Calculated properties

When rearranged SnOBr⁺ → SnO⁺ + Br (gas phase) is calculated with ωB97M-V//ωB97X-D3(BJ) (remark: not checked against measurements), the dissociation energy at 0 K is 2.57 eV.

We ran ωB97M-V//r2SCAN+rVV10 on the reaction B2H6 → B2H5* + H* on Si0.5Ge0.5(100)-(2×1), with one Cl on each dimer atom (1.22 nm² cell) (remark: not checked against measurements; one random arrangement of the alloy) and found that its reaction energy (from the separated reactants to the adsorbed products) is 0.56 eV.

We ran B3LYP-D4/C-PCM on the second transition state of Cl⁻ attack on the TiO2 model cluster Ti(OH)3-OTi(OH)3 in aqueous solution (Ti–O cleavage pathway) (3 further explicit waters, etchant at 1 mol/L, a path on which the metal first binds the new group; at this point: Ti-O breaks) and found that its Ti-O distance (bond to the leaving group) is 2.732 Å and its magnitude of the imaginary frequency is 72 cm-1.

When phosphorus at the Σ9 (221)[1-10] symmetric tilt grain boundary in fcc iridium (solute swapped for an Ir atom 3.2 Å from the plane of the boundary, one per 0.89 nm² of boundary area) is calculated with r²SCAN (remark: this method missed its lab check), the segregation energy from a substitutional site in bulk Ir (negative if bound) is -0.59 eV.

When an O atom (neighbours In at 2.11 Å (which has 6 O), In at 2.13 Å (6 O), In at 2.19 Å (6 O), In at 2.37 Å (6 O)) in a-InGaZnO (In:Ga:Zn = 3:1:1) (defect-free, melt-quenched sample 3, broadened by 1 eV, energy scale aligned to the experimental peak of ZnO) is calculated with r2SCAN with half a core hole (remark: not checked against measurements; a learned potential made the glass), the peak cross-section of the O K-edge absorption (1st of 4 peaks) is 1.29 Mb, the peak cross-section of the O K-edge absorption (2nd of 4 peaks) is 0.83 Mb, the peak cross-section of the O K-edge absorption (3rd of 4 peaks) is 0.81 Mb and the peak cross-section of the O K-edge absorption (4th of 4 peaks) is 0.47 Mb.

When Ta(NMe2)5 adsorbed on bare α-quartz SiO2(0001), closed by siloxane bridges (undissociated, 0.70 molecules/nm²) is calculated with HSE06-D3//r2SCAN+rVV10 (remark: not checked against measurements), the adsorption energy (negative if bound) is -0.83 eV.

We ran optB88-vdW//rev-vdW-DF2 on the reaction Ru(C2H5)Cp(CO)* → Ru(C2H5)(Cp)* + CO* on Ru(10-11) (remark: this method puts whole depositions too far uphill; a bond is so stretched that an adsorbate may be little more than its pieces) and found that its reaction energy (each species adsorbed separately) is 0.02 eV.

We ran HSE on Mg on In's site next to a vacancy of O in bixbyite In2O3 (Ia-3) (charge +2, spin 1/2, on the In site with 6 O at a mean 2.19 Å, about C1 symmetry, nucleus: In with 6 O at 2.12 to 2.36 Å, 4.62 Å from the atom with the most spin) (remark: the isotropic part lacks core polarization) and found that its principal ¹¹⁵In hyperfine value (smallest in size) is -111 MHz, its principal ¹¹⁵In hyperfine value (middle in size) is -120 MHz and its principal ¹¹⁵In hyperfine value (largest in size) is -121 MHz.

We ran B2GP-PLYP-D3(BJ)//ωB97X-D3(BJ) on the gas-phase dissociative electron attachment e⁻ + AlF3 → AlF2 + F⁻ (remark: not checked against measurements) and found that its thermochemical threshold energy at 0 K is 3.23 eV.

When a 5-atom Co cluster on bare GaN(10-10) (lowest form found, unreacted with the surface) is calculated with rev-vdW-DF2 (remark: the same calculation in r2SCAN+rVV10 missed its lab check; its magnetic state differs between methods), the binding energy per atom against isolated adatoms (positive if bound) is 1.20 eV, the energy to detach one atom as an isolated adatom is 1.67 eV, the energy per atom relative to the bulk metal is 1.42 eV, the binding energy per atom against free atoms (positive if bound) is 3.75 eV and the energy to split into adsorbed clusters of 3 and 2 atoms is 0.94 eV.

We ran PBE0-D3(BJ)//ωB97X-D3(BJ) on gaseous HfF4(PMe3) (name: tetrafluoro(trimethylphosphine)hafnium) (remark: not checked against measurements; the ion is at best metastable; a dipole-bound anion wouldn't show in this basis) and found that its adiabatic electron affinity is -0.12 eV.

We ran harmonic transition-state theory on r2SCAN+rVV10//rev-vdW-DF2 on the reaction Mo(CO)* → Mo* + CO* on Si-terminated Mo3Si(110) (remark: the same calculation in rev-vdW-DF2 missed its lab check on barriers; an earlier saddle may be higher) and found that its log10 of the forward rate constant in s⁻¹ (200 °C) is 8.3, its log10 of the forward rate constant in s⁻¹ (300 °C) is 8.9, its log10 of the forward rate constant in s⁻¹ (400 °C) is 9.4 and its log10 of the backward rate constant in s⁻¹ (300 °C, per site at unit coverages) is 10.4.

When the gas-phase reaction RuCp2 + H2O → RuCp(OH) + CpH is calculated with PBE0-D3(BJ) (remark: not checked against measurements), the reaction enthalpy at 298 K is 273.1 kJ/mol and the reaction entropy at 298 K and 1 bar is 68 J/(mol K).

When a Ga atom (neighbours O at 1.81, 1.85, 1.88 and 1.96 Å; nearest metal Zn at 2.95 Å) in a-InGaZnO (In:Ga:Zn = 1:1:4) (quenched sample no. 4, free of defects) is calculated with r²SCAN (remark: not checked against measurements; a learned potential made the glass), the initial-state Ga 1s binding-energy shift (relative to its element's mean in the defect-free film) is 0.46 eV.

We ran optB88-vdW//rev-vdW-DF2 on the SiCl2F* → SiCl2* + F* step on ruthenium/silicon-terminated CsCl-type RuSi(110) (remark: the same calculation in rev-vdW-DF2 missed its lab check) and found that its activation barrier from the adsorbed reactant is 1.03 eV.

When diffusion of Co-site W via Co vacancies in CaF2-type CoSi2 (path: the lowest for long-range travel) is calculated with r²SCAN (remark: not checked against measurements), the migration barrier is 2.64 eV, the migration volume (positive if pressure raises the barrier) is 5.9 Å³, the slope of the migration barrier with tensile biaxial strain in the (001) plane (minimum over orientations) is -188 meV/%, the slope of the migration barrier with tensile biaxial strain in the (001) plane (maximum over orientations) is 108 meV/%, the slope of the migration barrier with tensile strain under uniaxial stress along [100] (minimum over orientations) is -121 meV/% and the slope of the migration barrier with tensile strain under uniaxial stress along [100] (maximum over orientations) is 63 meV/%.